DFT results

Ge2IBr3, free-standing 2D crystal; DFT (PBEsol) (remark: doubtful: the cell and its end members may not have kept one structure); mixing enthalpy ΔH_mix with respect to GeI2 and GeBr2 in the same 2D structure: 3.176 meV/atom
Ge4I5Br3, free-standing 2D crystal; hybrid DFT (HSE06) (remark: doubtful: it includes the strain energy of another functional's geometry); mixing enthalpy ΔH_mix with respect to GeI2 and GeBr2 in the same 2D structure: 4.251 meV/atom